First-principles data

formula	space group	system	functional	remark	result
shorted Al$_{0.75}$Y$_{0.25}$N thin-film capacitor (wurtzite structure, (0001) orientation) with ZrB$_{2}$(0001) electrodes terminated by boron	-	8 cation planes thick, ordered alloy with zigzag chains of the rarer cation, AlB2-type ZrB2 strained to fit the film, abrupt single-domain model, at the interface that the polarization points away from	r2SCAN+rVV10	not checked against measurements; the electrode is strained by up to 5.6%	interlayer spacing between the last cation layer of the film and the first electrode layer 2.32 Å; rumpling of the electrode's first atomic plane 0.52 Å; electrode Bader charge (half nearest the interface) 5.09 e/nm²; average net charge on the film's outermost nitrogen atoms from Bader analysis -2.21 e; maximum height of the film's N atoms above its outermost cation plane 0.56 Å
amorphous indium gallium zinc oxide with an atomic ratio of In:Ga:Zn = 5:1:6	-	Zn atom (bonded to 4 O at 1.92 to 2.11 Å), undefected host, quenched structure no. 5	DFT (r2SCAN)	such values missed their lab check; a learned potential made the glass	⁶⁷Zn C_Q 30.6 MHz; electric field gradient asymmetry parameter 0.28
amorphous Ga2O3	-	O atom (bonded to 3 Ga; 3.27 Å from the defect) at an O vacancy holding one H (charge -1; as H on metal; the missing O was bonded to 3 Ga; nearest metals Ga at 1.5 Å, Ga at 1.7 Å, Ga at 2.0 Å, Ga at 3.1 Å and Ga at 3.3 Å)	DFT (r2SCAN)	such values missed their lab check; a learned potential made the glass; metals trap two of the electrons	C_Q(¹⁷O) 6.47 MHz; electric field gradient asymmetry parameter 0.10
wurtzite AlN	P63mc	Ga on Al's site next to Hf on Al's site, charge 0, spin 1/2, about C1 symmetry, nucleus: Al with 4 N at 1.87 to 1.90 Å, 5.34 Å from the atom with the most spin	hybrid DFT (HSE06)	the isotropic part lacks core polarization	smallest-magnitude principal component of A(²⁷Al) 23.0 MHz; intermediate-magnitude principal component of A(²⁷Al) 23.1 MHz; ²⁷Al principal hyperfine constant A$_{ii}$ (largest in magnitude) 26.6 MHz
nickel germanide (NiGe)	Pnma	MnP structure with b < a < c, sheared on the (101) plane in the [010] direction, remaining stresses relaxed to zero	DFT (r2SCAN)	the structure may change to another form before the highest stress	Ni–Ni distance for the most elongated Ni–Ni neighbor pair under 11.4% shear strain 3.276 Å; Ni–Ni distance for the most elongated Ni–Ni neighbor pair under 12.2% shear strain 3.353 Å; Ni–Ni distance for the most elongated Ni–Ni neighbor pair under 14% shear strain 3.452 Å; Ni–Ni distance for the most elongated Ni–Ni neighbor pair under 17.5% shear strain 3.599 Å; Ni–Ni distance for the most elongated Ni–Ni neighbor pair under 19.9% shear strain 3.689 Å; Ni–Ni distance for the most elongated Ni–Ni neighbor pair under 20.6% shear strain 3.715 Å
amorphous ternary oxide containing indium and zinc in a mole ratio of 5 to 1	-	O atom (neighbours Zn at 2.04 Å (which has 4 O), In at 2.07 Å (5 O), In at 2.16 Å (6 O), In at 2.52 Å (6 O); 2.38 Å from the defect) at an O vacancy (charge +2; the missing O was bonded to 4 In; nearest metals In at 2.4 Å, In at 2.4 Å, In at 2.5 Å, In at 2.6 Å and Zn at 3.7 Å)	DFT (r2SCAN)	such values missed their lab check; a learned potential made the glass; the sign means little, as η is near 1	C_Q(¹⁷O) -2.85 MHz; electric field gradient asymmetry parameter 0.91
clean Co(0001)	-	C atom (bonded to 3 H and C; one of 2 alike) of intact adsorbed iPrOH, areal coverage of 1.19 per square nanometer	r2SCAN ΔSCF on r2SCAN+rVV10 geometries	not checked against measurements; the hole is probably overscreened in this small cell	core-level C 1s binding-energy shift (relative to C bonded to 3 H and C in gaseous iPrOH, a mean over 2 such atoms, after adding the adsorbate-free surface's work function) -0.83 eV; final-state (screening) part of the C 1s shift (relative to C bonded to 3 H and C in gaseous iPrOH, a mean over 2 such atoms, after adding the adsorbate-free surface's work function) -2.01 eV
wet-etch step in which HF in water breaks the Si-O bond of the SiGe cluster model Si(GeH$_{3}$)$_{3}$-OH	-	3 added explicit waters, c(etchant) = 1 mol/L, along the associative path	ωB97M-V/C-PCM//B3LYP-D4	this method missed its lab check	Gibbs free energy of the reactant complex relative to the separated reactants at 25 °C 25.7 kJ/mol; free energy ΔG of the reaction intermediate referenced to infinitely separated reactants (adduct, 25 °C) 70.7 kJ/mol; ΔG(TS2, Si–O cleavage + 2 H transfers) vs. separated reactants at 25 °C 66.0 kJ/mol; product-complex free energy at 25 °C, referenced to the free reactants 14.1 kJ/mol
Br-adsorbed Si(111) (θ = 1.3 Br/nm², clean starting surface: 2×2 with adatoms and rest atoms)	-	in-plane supercell area: 1.53 nm2	r2SCAN+rVV10	-	mean QTAIM (Bader) atomic charge in the starting surface, surface Si subsequently bonded to 1 added Br 0.35 e; mean atoms-in-molecules (AIM) Bader charge after the modification for surface Si having 1 added Br in its coordination shell 0.52 e; d$_{bb}$(Si–Si), mean over intact back bonds, before modification, surface Si bonded to 1 added Br 2.354 Å; d$_{bb}$(Si–Si), mean over intact back bonds, after modification, surface Si bonded to 1 added Br 2.333 Å
gallium(III) nitride (GaN)	-	Be interstitial paired with Ga-site Mn, charge +2, Cs symmetry, local vibrational mode: the 2nd highest of 7	RPBE at r2SCAN's lattice	-	harmonic wavenumber 820 cm⁻¹
amorphous phase of GeSe$_{2}$	-	one H2O molecule, most stable location in one simulation box, center-to-nearest-atom distance in undisturbed glass: 3.13 Å, shortest contact: H···Se 2.61 Å	r2SCAN on r2SCAN+rVV10 geometries	not checked against measurements; a learned potential made the glass	solution energy (relative to the free gas, negative if bound) -0.38 eV
Ru substituting Co at the Σ3 (112)[1$\bar{1}$0] symmetric tilt GB in Fm3̄m fluorite CoSi$_{2}$	-	Co substitutional site, 2.2 Å off the boundary plane, 1 solute/1.04 nm²	DFT (r2SCAN)	not checked against measurements	impurity segregation energy with respect to a substitutional lattice site in bulk CoSi$_{2}$ (negative if bound) -0.37 eV
amorphous ternary oxide containing gallium and zinc in a mole ratio of 2 to 1	-	Zn atom (with a share of the trapped electrons; neighbours O at 1.95, 1.98 and 2.06 Å; nearest metal Ga at 2.31 Å; 2.45 Å from the defect) at interstitial H (charge -1; as a hydroxyl; nearest metals Zn at 2.2 Å, Zn at 2.5 Å, Ga at 2.5 Å, Ga at 2.7 Å and Ga at 2.7 Å)	HSE06 ΔSCF on r2SCAN geometries	not checked against measurements; a learned potential made the glass; the structure isn't a minimum in HSE06; metals trap two of the electrons; includes a lasting rearrangement of the glass; without the cell's charged background, about 0.2 eV higher per unit of positive charge	ΔBE(Zn 2p) relative to the Zn mean in the defect-free film -0.47 eV
germanium (Ge)	-	Zn interstitial, at the measured lattice, charge +1, spin 1/2, about Td symmetry, nucleus: Ge with 4 Ge at 2.44 to 2.45 Å, 8.5 Å from the atom with the most spin, mean of 12 alike	hybrid DFT (HSE06)	probably depends on the cell's size; the isotropic part lacks core polarization	⁷³Ge Fermi contact hyperfine interaction -1.73 MHz; ⁷³Ge anisotropic hf coupling A$_{aniso}$ (A∥ = A$_{iso}$ + 2A_aniso) -0.09 MHz
bixbyite In2O3	Ia-3	Mg on In's site next to Ti on In's site, charge +1, spin 1/2, on the In site with 6 O at a mean 2.18 Å and the In site with 6 O at a mean 2.19 Å, about C1 symmetry, nucleus: Mg with 6 O at 2.07 to 2.48 Å, part of the defect, 2.48 Å from the atom with the most spin	r2SCAN on HSE06 geometries	a lower, rearranged state exists	²⁵Mg quadrupolar coupling constant C$_{Q}$ 7.16 MHz; Voronoi spin population of the atom -0.002 electrons
H interstitial (H_i) near the interface, o-HfO$_{2}$(100) on a-SiO$_{2}$	-	1.9 Å from interface 1 in a-SiO$_{2}$, bonded to 1 O for q = +1 and to 1 Si for q = -1	HISS	one site in one model; a metastable level in HSE06; the H stays a proton, with its electrons on the stack's own atoms; its depth differs with its charge; the same calculation in HSE06 missed its lab check	(0/-1) charge transition level above the VBM of orthorhombic HfO$_{2}$ 3.19 eV